tetragonal CaPd2As2 [I4/mmm], r2SCAN-optimized geometry
functional: LAK + Boltzmann transport with a constant relaxation time
remark: the same calculation in r2SCAN missed its lab check on Hall coefficients for a constant mean free path
ordinary weak-field Hall coefficient at 295 K (negative if electron-like) (field along a): -0.586 ×10⁻¹⁰ m³/C
ordinary weak-field Hall coefficient at 295 K (negative if electron-like) (field along c): -0.182 ×10⁻¹⁰ m³/C
ordinary weak-field Hall coefficient at 295 K (negative if electron-like) (averaged over directions): -0.451 ×10⁻¹⁰ m³/C

aqueous cleavage of the B-N bond of B(OH)2-NHB(NH2)2 (a cluster model of boron nitride) by water, microsolvated by 3 additional waters, in pure water, associative channel
functional: ωB97M-V/C-PCM//B3LYP-D4
remark: this method missed its lab check
Gibbs energy of the reactant complex relative to the separated reactants (25 °C): 26.3 kJ/mol
Gibbs energy of the first intermediate relative to the separated reactants (adduct, 25 °C): 66.1 kJ/mol
Gibbs energy of the second transition state relative to the separated reactants (3 H transfers, 25 °C): 96.0 kJ/mol
Gibbs energy of the second intermediate relative to the separated reactants (adduct, 25 °C): 19.9 kJ/mol
Gibbs energy of the third transition state relative to the separated reactants (B-N breaks, 25 °C): 29.4 kJ/mol
Gibbs energy of the product complex relative to the separated reactants (25 °C): -6.0 kJ/mol

Re substituting for Mo at the Σ9 (114)[1-10] symmetric tilt grain boundary in bcc Mo, GB coverage of one Re atom per 0.21 nm², uniaxial strain along the GB normal at 0 K with no lateral strain, 36-site bicrystal supercell, shortest dimension 4.5 Å, 14 Å between GBs, zero strain at the solute-free bicrystal length, positive in tension
functional: r²SCAN
normal stress (at 0% strain): 1.2 GPa
normal stress (at 3% strain): 11.4 GPa
normal stress (at 6% strain): 19.8 GPa
normal stress (at 9% strain): 26.2 GPa
normal stress (at 12% strain): 30.6 GPa
normal stress (at 13.5% strain): 31.9 GPa

HfO2 in the orthorhombic Pbcn structure with 6.25% In and 6.25% Ta substitution on the cation sublattice, zero pressure, one Hf28In2Ta2O64 SQS
functional: r2SCAN+rVV10
volume per cation site: 36.39 Å³

Ge-Si bond breaking by F⁻(aq) in SiGe modeled as a GeH(SiH3)2-SiH3 cluster, microsolvated by 3 additional H2O, c(etchant) = 1 mol/L, direct path without an adduct
functional: r2SCAN-D4/SMD//B3LYP-D4
remark: this method missed its lab check
Gibbs energy of the reactant complex relative to the separated reactants (25 °C): 34.8 kJ/mol
Gibbs energy of the first transition state relative to the separated reactants (Ge-F forms, Ge-O forms and Ge-Si breaks, 25 °C): 180.3 kJ/mol
Gibbs energy of the intermediate relative to the separated reactants (with the bond broken and a new group on the center, 25 °C): 177.2 kJ/mol
Gibbs energy of the second transition state relative to the separated reactants (H transfer, 25 °C): 168.9 kJ/mol
Gibbs energy of the product complex relative to the separated reactants (25 °C): 67.1 kJ/mol

the reaction Ta(NH3)Cp(CO)2* → TaCp(CO)2* + NH3* on N-terminated ε-TaN(10-11)
functional: RPBE//rev-vdW-DF2
remark: a bond is so stretched that an adsorbate may be little more than its pieces; a pose with a barely broken bond is lower; the barrier may be far too high, as the path may not begin at the reactant's lowest pose; only an estimate, as no saddle converged
activation barrier from the adsorbed reactant: 0.24 eV

the gas-phase dissociation GeCl3(NHtBu) → GeCl2(NHtBu) + Cl
functional: r2SCAN-D4//ωB97X-D3(BJ)
remark: not checked against measurements
bond dissociation energy at 0 K: 3.71 eV

gas-phase reaction Ti(NEtMe)4 → TiH(NEtMe)3 + MeN=CHMe
functional: transition-state theory on ωB97M(2)//PBE0-D3(BJ)
remark: not checked against measurements
log10 of the high-pressure rate constant in s⁻¹ (200 °C): -8.0
log10 of the high-pressure rate constant in s⁻¹ (300 °C): -4.4
log10 of the high-pressure rate constant in s⁻¹ (400 °C): -1.9

amorphous In-Ga-Zn oxide (In:Ga:Zn = 3:2:1), O atom (bonded to 2 In, 1 Ga and 1 Zn; 3.86 Å from the defect) at interstitial H (charge -1; as H on metal; nearest metals In at 1.7 Å, In at 2.0 Å, Ga at 2.6 Å, Ga at 2.7 Å and Ga at 3.5 Å)
functional: LAK on r2SCAN geometries
remark: such values missed their lab check; a learned potential made the glass; usually not the lowest form at this charge
quadrupole coupling C_Q of ¹⁷O: -1.98 MHz

clean (100)-oriented TiN surface, WF6 adsorbed on a full inhibitor layer of acetylacetone (enol) (bound by Hacac → C5H7O2* + ½ H2; 3.4 per nm²), less one molecule per cell,, 1.78 nm² supercell
functional: r2SCAN+rVV10
remark: it binds more strongly between the inhibitors; its electronic state is in doubt; the adsorbed precursor is ionized, so this holds only at about one per cell
shortest distance from the molecule's F to an inhibitor's H: 2.17 Å
height of the precursor's W above the undisturbed layer's top heavy atom: 2.4 Å
net Bader charge of the adsorbed molecule: -0.73 e

monoclinic HfO2 [P21/c], RTA, 300 K
functional: PBEsol (partly with r2SCAN force constants) + Boltzmann transport (3- and 4-phonon and isotope scattering)
remark: the host's anharmonic force constants fit less well than usual
phonon frequency (below which 10% of the heat is carried): 0.72 THz
phonon frequency (below which 50% of the heat is carried): 2.3 THz
phonon frequency (below which 90% of the heat is carried): 6.6 THz

Σ49 (853)[-111] symmetric tilt grain boundary in diamond-cubic Si
functional: r²SCAN
remark: a lower structure may exist; may depend on the cell's size
radius of the largest interstitial hole, to the nearest nucleus: 2.84 Å